vacancy-ordered double perovskite Cs2ZrBr6 (Fm-3m) was studied in optB88-vdW, where its V/N equals 35.7 Å³ per atom. Within optB88-vdW, Mg5SSe4 (R3m, no. 160) is found to have an average electron effective mass of 0.21 m0. Zn3PdAg intermetallic (C2/c, no. 15) (at 7.5 GPa) was studied in HSE06, where its DOS near E_F (about ±0.2 eV) equals 0.230 states/eV per atom. SrZrSi2O7 (Cmcm, no. 63) was studied in r2SCAN+D3(BJ), where its formation energy equals -3.32 eV/atom. Within SevenNet-l3i5 (machine-learned potential), MnIr2 (Cmmm) (+2.4% uniaxial strain along [010]) is found to have a ΔE vs. the undeformed cell of 6.114 meV per atom and a uniaxial normal stress (compression negative) of 6.187 GPa. Within DSH, BaZnSbH (P3m1, no. 156) is found to have a theoretical energy band gap of 1.75 eV. Within LDA, Ni2AgZn (Fm-3m) (at 16 GPa) is found to have a DOS near E_F (about ±0.2 eV) of 0.330 states/eV per atom. Within HSE06, Be2SnPbP4 (I-4) is found to have a theoretical energy band gap of 0.85 eV.